DFT results

* SrLa (space group P-6m2), (11-20) surface, 15.4 Å film: optB88-vdW electronic DOS in a window of about ±0.2 eV centered on the Fermi energy 1.706 states/eV per atom
* SnGe (space group Imm2), As substituting for Ge (site 3 of 5), 1 in 15: PBE (remark: doubtful: it relaxed to a cell whose proportions differ from the given one's by over 8%) substitution energy E_sub 0.11 eV
* ilmenite-type zinc metagermanate: PET-MAD-S 1.6 (machine-learned potential) cell volume per atom 9.9 Å³/atom
* BeS₂Sn (space group Cm), sheet, 1 layer: PBE+D3 (remark: doubtful) E_vac − E_VBM 5.77 eV
* CsCrCl3 (space group C2/m), (100) surface, 12.4 Å film: LDA (remark: not the ground state) net spin moment 0.80 μ_B/atom
* CoMgO₂ (space group R-3m), Bi substitutional on Co, 14.3% Bi: PBEsol total spin magnetic moment of the cell 17 μB, largest atomic spin magnetic moment 2.450 μB
* Na₃Pb₂ (space group C2/m): PBE (remark: doubtful) electronic DOS in a window of about ±0.2 eV centered on the Fermi energy 0.286 states/eV per atom
* indium oxide (space group R3m), Ge substitutional on In (5-fold site), 1 in 14: PET-OMat-S+D3(BJ) (machine-learned potential) substitution energy E_sub -0.63 eV
* Mg2AsCl (space group R3m), (11-20) surface, 10.9 Å film: LDA EA 4.07 eV
* Ge₃Pb (space group Cmcm): rSCAN calculated band-gap energy 0.00 eV
* Mg₂S₃Zn (space group Immm), neutral Zn interstitial, 30-atom cell, from the pure elements: PET-OMAD-S (machine-learned potential) formation energy E_f 2.13 eV
* niobium diselenide, As substitutional on Se in a sheet, under -0.75% of biaxial strain in its plane, 7.14% As: PBEsol electronic DOS in a window of about ±0.4 eV centered on the Fermi energy 0.682 states/eV per atom
* Br₃CsTl (space group Pm-3m): PBE cell volume per atom 40.4 Å³/atom
* Al₂As₂GaInSb₂ (space group Fmm2): PBE+D3(BJ) formation energy per atom -0.18 eV/atom
* WTi3C4 (space group R-3m), neutral C vacancy (next to 3 Ti and 3 W), 32-atom cell, from the pure elements: r²SCAN+D3(BJ)-ATM formation energy E_f 0.36 eV
* HfPtSi (space group Pnma), (001) facet, 15.1 Å film: PBE mean distance to the closest neighbouring atom 2.564 Å, distance between the top and bottom atomic planes of the slab 13.75 Å, shortest interatomic distance 2.452 Å